Calculations on a Ga atom (bonded to 4 O; 2.84 Å from the defect) at an O vacancy holding one H (charge +1; as H on metal; the missing O was bonded to 3 In and 1 Ga; nearest metals In at 2.0 Å, In at 2.2 Å, In at 2.3 Å, Ga at 2.8 Å and Zn at 3.2 Å) in amorphous In-Ga-Zn oxide (In:Ga:Zn = 3:1:2) with LAK on r2SCAN geometries (remark: such values missed their lab check; a learned potential made the glass) yield a ⁷¹Ga quadrupole coupling constant (C_Q) of 27.5 MHz.
Calculations on a Ga atom (bonded to 4 O; 3.34 Å from the defect) at interstitial H (charge +1; as a hydroxyl; nearest metals In at 2.6 Å, Zn at 2.7 Å, Zn at 2.7 Å, Zn at 2.7 Å and Ga at 3.3 Å) in amorphous InGaZnO4 of low density (5.24 g/cm³) with HSE06 on r2SCAN geometries (remark: such values missed their lab check; a learned potential made the glass) yield a ⁷¹Ga quadrupole coupling constant (C_Q) of 14.2 MHz.
With LAK on r2SCAN geometries, we obtain for a Ga atom (bonded to 4 O; to 5 O without the defect; 2.75 Å from the defect) at interstitial H (charge -1; as H on metal; nearest metals In at 1.9 Å, In at 1.9 Å, Ga at 2.7 Å, Zn at 3.0 Å and Zn at 3.0 Å) in amorphous In-Ga-Zn-O (In:Ga:Zn = 3:1:1) (remark: such values missed their lab check; a learned potential made the glass; usually not the lowest form at this charge; includes a lasting rearrangement of the glass) a ⁷¹Ga quadrupole coupling constant (C_Q) of 22.1 MHz.
Calculations on a Ga atom (bonded to 5 O at 1.87 to 2.01 Å) in non-crystalline In-Ga oxide of metal composition In:Ga = 1:1 (defect-free, quenched sample 1) with LAK on r2SCAN geometries (remark: such values missed their lab check; a learned potential made the glass) yield a ⁷¹Ga quadrupole coupling constant (C_Q) of 15.7 MHz.
Calculations on a Ga atom (bonded to 5 O and 1 H; to 5 O without the defect; 2.08 Å from the defect) at an O vacancy holding two H (charge 0; as two H on metals; the missing O was bonded to 3 Ga; nearest metals Ga at 1.7 Å, Ga at 1.9 Å, Ga at 2.1 Å, Ga at 2.9 Å and Ga at 3.2 Å) in a-Ga$_2$O$_3$ with LAK on r2SCAN geometries (remark: such values missed their lab check; a learned potential made the glass) yield a ⁷¹Ga quadrupole coupling constant (C_Q) of -10.2 MHz.
With LAK on r2SCAN geometries, we obtain for a Ga atom (neighbours O at 1.86, 1.87 and 1.92 Å; H at 1.53 Å; nearest metal Ga at 2.94 Å; 1.53 Å from the defect) at interstitial H (charge -1; as H on metal; nearest metals Ga at 1.5 Å, Ga at 2.5 Å, In at 2.5 Å, Ga at 3.0 Å and Ga at 3.2 Å) in amorphous In-Ga oxide (In:Ga = 1:5) (remark: such values missed their lab check; a learned potential made the glass; usually not the lowest form at this charge; includes a lasting rearrangement of the glass) a ⁷¹Ga quadrupole coupling constant (C_Q) of -33.9 MHz and an EFG asymmetry parameter η of 0.70.
With LAK on r2SCAN geometries, we obtain for a Ga atom (bonded to 4 O at 1.82 to 1.88 Å) in amorphous In-Ga-Zn-O (In:Ga:Zn = 2:1:1) (defect-free, quenched sample 3) (remark: such values missed their lab check; a learned potential made the glass) a ⁷¹Ga quadrupole coupling constant (C_Q) of 17.8 MHz.
Calculations on a Ga atom (bonded to 4 O; 3.72 Å from the defect) at interstitial H (charge +1; as a hydroxyl; nearest metals Zn at 2.5 Å, Zn at 2.5 Å, Zn at 2.7 Å, Zn at 2.9 Å and Zn at 3.2 Å) in amorphous Ga-Zn oxide (Ga:Zn = 1:2) with HSE06 on r2SCAN geometries (remark: such values missed their lab check; a learned potential made the glass; includes a lasting rearrangement of the glass; the sign means little, as η is near 1) yield a ⁷¹Ga quadrupole coupling constant (C_Q) of 17.2 MHz.
Calculations on a Ga atom (bonded to 4 O at 1.84 to 1.88 Å) in non-crystalline In-Ga oxide of metal composition In:Ga = 1:2 (defect-free, quenched sample 1) with r2SCAN meta-GGA (remark: such values missed their lab check; a learned potential made the glass) yield a ⁷¹Ga quadrupole coupling constant (C_Q) of -16.0 MHz and an EFG asymmetry parameter η of 0.82.
With LAK on r2SCAN geometries, we obtain for a Ga atom (bonded to 4 O; 2.87 Å from the defect) at an O vacancy holding two H (charge 0; as two H on metals; the missing O was bonded to 1 Ga and 3 Zn; nearest metals Ga at 1.9 Å, Zn at 2.0 Å, Zn at 2.0 Å, Zn at 2.3 Å and Ga at 3.4 Å) in amorphous In-Ga-Zn-O (In:Ga:Zn = 1:3:6) (remark: such values missed their lab check; a learned potential made the glass) a ⁷¹Ga quadrupole coupling constant (C_Q) of -10.5 MHz.
Calculations on a Ga atom (bonded to 4 O; 2.98 Å from the defect) at interstitial H (charge +1; as a hydroxyl; nearest metals Ga at 2.4 Å, Zn at 2.5 Å, Ga at 2.7 Å, Ga at 2.8 Å and Zn at 2.8 Å) in non-crystalline Ga-Zn oxide of metal composition Ga:Zn = 2:1 with HSE06 on r2SCAN geometries (remark: such values missed their lab check; a learned potential made the glass) yield a ⁷¹Ga quadrupole coupling constant (C_Q) of 13.5 MHz.
With LAK on r2SCAN geometries, we obtain for a Ga atom (bonded to 4 O; 3.87 Å from the defect) at an O vacancy holding one H (charge +1; as H on metal; the missing O was bonded to 3 Ga; nearest metals Ga at 1.7 Å, Ga at 1.8 Å, Ga at 2.2 Å, Ga at 3.5 Å and Ga at 3.5 Å) in non-crystalline Ga-Zn oxide of metal composition Ga:Zn = 5:1 (remark: such values missed their lab check; a learned potential made the glass) a ⁷¹Ga quadrupole coupling constant (C_Q) of 23.7 MHz.